optB88-vdW//rev-vdW-DF2 predicts that CH3CH(CH3)OH on EtCp-precovered Mo(110) (2.3 EtCp/nm²) (1.75 nm² cell) (remark: the same calculation in rev-vdW-DF2 missed its lab check on clean surfaces) has an E_ads (negative if bound) of -0.77 eV.